Computed values

Formula	Symmetry	System	Functional	Remark	Result
wurtzite ZnO	P63mc	Cu on Zn's site next to a vacancy of Zn, charge -2, spin 1/2, about Cs symmetry, nucleus: Cu with 4 O at 1.82 to 2.08 Å, part of the defect and with the most spin	DD-PBE0 on HSE06 geometries	transition-metal guests' couplings missed their lab check; much of the isotropic part may be the PAW potential's error; the orbital term is left out, and may be large	Fermi contact contribution to the ⁶³Cu hyperfine coupling 33.0 MHz
Si$_2$H$_6$ on substrate-free graphene	-	0.77 intact molecules per nm²	r²SCAN+rVV10	some Bader basins are ill defined	Bader charge on the adsorbate (net, positive for electron loss) 0.00 e